bare Ru(0001), surface Ru atom (bonded to 9 Ru, and to W of the adsorbate; 0.2 Å above the adsorbate-free surface's top heavy atom) beside the adsorbed product of the step WF5* → WF4* + F* (earlier: WF6 dissociates at its bond to F), coverage 0.99 per nm² by PBEsol ΔSCF on r²SCAN+rVV10 geometries (remark: its lab check passed, but had no case like this; the product may have lower forms) => core-level Ru 3d5/2 binding energy (from the Fermi level, calibrated to one measured line) 279.95 eV, core-level Ru 3d5/2 binding-energy shift (relative to the substrate's own line) -0.04 eV
a-SiO2 with an OH site density of 4.1 sites/nm², reaction O-H* + Ru(tmm)(CO)3 → O-Ru(CO)3(tmm·H)* (Ru(tmm)(CO)3 = tricarbonyl(trimethylenemethane)ruthenium) at a full inhibitor layer of butyl(dimethylamino)dimethylsilane (bound by SiMe2(nBu)(NMe2) + H* → SiC6H15* + C2H7N; 2.1 per nm²), 1.45 nm² supercell by HSE06-D3(BJ)//r²SCAN+rVV10 (remark: not checked against measurements; from a constrained structure, not a true saddle; one patch of a glass that a learned potential made; the slab has a lower form) => transition-state energy (relative to the separated reactants) 1.12 eV, activation barrier (from the adsorbed state) 1.58 eV, shift of the transition-state energy by the inhibitor (inhibited less uninhibited surface, each at its best site) 1.01 eV
benzene adsorbed on amorphous Si3N4 with 4.3 NH2 and 4.3 NH per nm², coverage 0.86 per nm², intact by ωB97M-V//r²SCAN+rVV10 (remark: not checked against measurements; one small patch, and a learned potential made the glass; the surface is metastable, as it has a lower form) => adsorption energy (negative if bound) -0.59 eV
SiBrI3(a) → SiI3(a) + Br(a) on the Si-terminated (10-12) face of NbSi2 by harmonic transition-state theory on RPBE//rev-vdW-DF2 (remark: the path may rise further; it probably has a faster way to split; only an estimate, as no saddle converged; further bonds break past the saddle) => log10 of the backward rate constant in s⁻¹ (300 °C, per site at unit coverages) 0.6, log10 of the reaction probability per collision from the gas (300 °C) -9.1
incoming F atom adsorbed on Mo(321) with 16.2 Si per nm² already on the surface, surface cell area 1.11 nm² by r²SCAN+rVV10//rev-vdW-DF2 (remark: the same calculation in rev-vdW-DF2 missed its lab check on clean surfaces; the surface itself rearranges) => adsorption energy (negative if bound) -5.06 eV, change in adsorption energy from the clean surface (positive if weaker) 0.74 eV
a free-standing (010) film of 3 cation layers cut from θ (C2/m) Al2O3, indexed on a 11.8 × 2.9 × 5.6 Å cell, bare by PBEsol on r²SCAN+rVV10 geometries (remark: not checked against measurements; the film left that phase as it relaxed, and what it became depends on the search) => excess energy per surface area (mean of both faces, relative to the crystal) 1.272 J/m², energy relative to the bulk α (corundum, R-3c) phase 942.1 meV per cation, magnitude of the difference between its faces' vacuum levels 0.00 eV
In-Ga-Zn oxide (amorphous, 4:1:1 metal atomic ratio), In atom (neighbours O at 2.11, 2.15, 2.17, 2.21 and 2.27 Å; nearest metal Ga at 3.29 Å; 2.17 Å from the defect) at an O vacancy (charge +2; the missing O was bonded to 3 In and 1 Ga; nearest metals In at 2.2 Å, Ga at 2.2 Å, In at 2.4 Å, In at 2.7 Å and Zn at 3.0 Å) by LAK on r²SCAN geometries (remark: such values missed their lab check, which had only other elements; a learned potential made the glass; includes a lasting rearrangement of the glass) => quadrupole coupling C_Q of ¹¹⁵In -127 MHz, field-gradient asymmetry η 0.33
saddle point for the gas-phase TaF5 + SiH4 → Ta(SiH3)F4 + HF silylation reaction, reaction path with spin multiplicity 1 by ωB97X-D3(BJ) => H-F distance (forming bond) 0.98 Å, H-F Mayer bond order (forming bond) 0.79
gas-phase reaction ZrMe4 + NH3 → ZrMe3(NH2) + CH4 by PBE0-D3(BJ) (remark: not checked against measurements; the barrier from the reactants' complex may be much higher) => activation enthalpy at 298 K (one step, from separated reactants) 23.2 kJ/mol, activation entropy at 298 K and 1 bar (one step, from separated reactants) -140 J/(mol K)
Si(001)-(2×1):H at an in-plane strain of +3.0%, reaction SiH4(g) + H* → SiH3* + H2(g) (exchange with a surface group; the molecule's Si atom gives one of its own H atoms to the leaving group, and takes the surface's) at a surface Si atom, 2.51 nm² surface cell by RPBE//r²SCAN+rVV10 (remark: not checked against measurements) => adsorption energy before reaction (negative if bound) 0.16 eV, reaction energy (from the separated reactants to the separated products) 0.01 eV, reaction energy (from the separated reactants to the adsorbed products, before desorption) 0.01 eV, desorption energy of the gaseous product 0.00 eV
one N atom replacing one O atom in amorphous In-Zn oxide (In:Zn atomic ratio 1:1), original O-site coordination: 1 Zn + 3 In at 1.93, 2.11, 2.13 and 2.62 Å, respectively by HSE06 (remark: a learned potential made the glass; not checked against measurements, and a related check on crystals missed; a single hole may be bound too weakly; one site in one model) => transition level below conduction band (+1/0) 0.63 eV, transition level below conduction band (0/-1) 0.60 eV, transition level above valence band (+1/0) 1.26 eV, transition level above valence band (0/-1) 1.28 eV
amorphous InGaZnO4 (cooled at 3 K/ps), Zn atom (neighbours O at 1.82, 1.91 and 1.98 Å; nearest metal Ga at 2.78 Å; 2.32 Å from the defect) at an O vacancy (charge +2; the missing O was bonded to 1 In, 1 Ga and 1 Zn; nearest metals Ga at 2.2 Å, In at 2.3 Å, Zn at 2.3 Å, Zn at 2.7 Å and Zn at 3.2 Å) by HSE06 ΔSCF on r²SCAN geometries (remark: not checked against measurements; a learned potential made the glass; without the cell's charged background, about 0.2 eV higher per unit of positive charge) => core-level Zn 2p binding-energy shift (relative to its element's mean in the defect-free film) 0.75 eV
MoF6 adsorbed on Mo/Si-terminated tetragonal MoSi2(110) by RPBE//rev-vdW-DF2 (remark: the same calculation in rev-vdW-DF2 missed its lab check on binding energies) => harmonic free energy of adsorption at 10 Pa (200 °C) 0.01 eV, harmonic free energy of adsorption at 10 Pa (300 °C) 0.24 eV, harmonic free energy of adsorption at 10 Pa (400 °C) 0.46 eV
clean (110) surface of NiAl, Cl atom (in Cl3MoO; bonded to Mo, and to Al of the surface; Cl-Mo 2.52 Å, Cl-surface Al 2.44 Å) of reacted MoOCl4 (split into Cl3MoO (on Al and Ni) and Cl (on Al and Ni)), adsorbate coverage of 1.08 per nm² by r²SCAN on r²SCAN+rVV10 geometries (remark: other products may be lower) => Bader charge of Cl (ground state) -0.73 e, Bader charge of Cl (with the core hole, counting its charge) -0.09 e, adsorbate's gain of Bader electrons with the core hole (which overstates the charge transfer) 0.61
gaseous TeCl(OiPr), name: chloro(isopropoxo)tellurium by PBE0-D3(BJ)//ωB97X-D3(BJ) (remark: not checked against measurements) => vertical ionization energy 8.26 eV, vertical electron affinity 0.47 eV, adiabatic electron affinity 1.98 eV, anion vertical detachment energy 3.19 eV
polar Pca2₁ phase of Hf0.5Zr0.5O2 with 6.25 cat.% Ni and compensating vacancies on 3.12% of O sites, σ = 0, single SQS configuration, Hf15Zr15Ni2O62 by r2SCAN (remark: not checked against measurements) => calculated band gap (counting any defect levels) 2.50 eV